Calculated properties

Al<sub>13</sub>Os<sub>4</sub> (C2/m), (71-2) facet, Al13Os4-terminated, with Al13Os4 beneath by r2SCAN → surface energy 1.8 J/m2
Sr3Se2S (Immm), (001) surface, ending in half a plane of SrS over Sr by r²SCAN+rVV10 → surface energy 0.8 J/m2
Hf<sub>6</sub>CN<sub>2</sub> (P-31m), (10-11) facet, Hf-terminated, with N, Hf, Hf and C beneath by r2SCAN → surface energy 2.4 J/m2
AgMg<sub>3</sub>Sr<sub>4</sub> (P4/mmm), (100) facet, terminated by half a layer of Sr, with Mg<sub>3</sub>Ag beneath by r2SCAN → surface energy 0.7 J/m2
Ni<sub>3</sub>Mo<sub>2</sub>O<sub>11</sub>Se (P-1), (010) facet, Ni<sub>3</sub>O<sub>8</sub>-terminated, with 2 Mo beneath by r²SCAN+U → surface energy 0.6 J/m2
USb<sub>2</sub>O<sub>6</sub> (C2/m), (101) facet, terminated by O (out of SbO<sub>2</sub>), with O, SbO (out of SbO<sub>2</sub>) and U beneath by r²SCAN+rVV10 → surface energy 0.7 J/m2
delta-hafnium mononitride, (110) facet, terminated by half a layer of HfN, with HfN beneath by r2SCAN → surface energy 2.3 J/m2
SrSi<sub>2</sub>O<sub>5</sub> (Cmce), (112) facet, terminated by half a layer of O, with SiO<sub>2</sub> beneath by r2SCAN → surface energy 0.6 J/m2
syngenite K<sub>2</sub>Ca(SO<sub>4</sub>)<sub>2</sub>·H<sub>2</sub>O, (011) facet, terminated by H (out of H2O), with O, OH (out of H2O) and O beneath by r2SCAN → surface energy 0.2 J/m2
AgIn2AsS2 (I-4m2), (100) surface, ending in AgIn2AsS2 over AgIn2AsS2 by r²SCAN+rVV10 → surface energy 0.6 J/m2
MnZrB<sub>2</sub>O<sub>6</sub> (R-3), (01-12) facet, terminated by half a layer of O, with half a layer of B<sub>2</sub>O<sub>2</sub>, half a layer of O and MnZr beneath by r²SCAN+U → surface energy 0.8 J/m2
BaGaBO<sub>3</sub>F<sub>2</sub> (P6<sub>3</sub>/m), (10-12) facet, terminated by F (out of OF), with O (out of OF) and F beneath by r2SCAN → surface energy 0.8 J/m2
antiperovskite InLa<sub>3</sub>O (Pm-3m), (111) facet, terminated by half a layer of O, with La<sub>3</sub>In beneath by r²SCAN+rVV10 → surface energy 1.2 J/m2
Sn<sub>5</sub>Li<sub>13</sub> (P-3m1), (10-11) facet, terminated by half a layer of Sn, with Li, Li, Li, Li, Sn, Li, Li and Sn beneath by r2SCAN → surface energy 0.7 J/m2
Fe<sub>2</sub>BaP<sub>2</sub> (I4/mmm), (101) facet, terminated by half a layer of Ba, with Fe beneath by r2SCAN → surface energy 1.1 J/m2
NiCo<sub>3</sub>Y<sub>2</sub> (R-3m), (10-11) facet, terminated by half a layer of Co, with Y beneath by r2SCAN → surface energy 1.7 J/m2